MgLa2SiO6 [I4/m, No. 87] by HSE06 -> formation energy -3.33 eV/atom